Computed values

WC run on Ca2HfZr3Ir4 (C222, No. 21) finished: electronic density of states near the Fermi level (within about 0.4 eV) = 0.649 states/eV per atom
HISS+SOC run on YFe2AsP (Fmm2, No. 42) finished: electronic density of states near the Fermi level (within about 0.4 eV) = 0.238 states/eV per atom
BEEF-vdW run on HfCoGe (P4/nmm, No. 129), point defect Ga_Ge, sublattice concentration 1/8 finished: electronic density of states near the Fermi level (within about 0.4 eV) = 0.728 states/eV per atom
vdW-DF3-opt2 run on Zr3Pd4Ge2Si2 (C2/m, No. 12) finished: electronic density of states near the Fermi level (within about 0.4 eV) = 0.383 states/eV per atom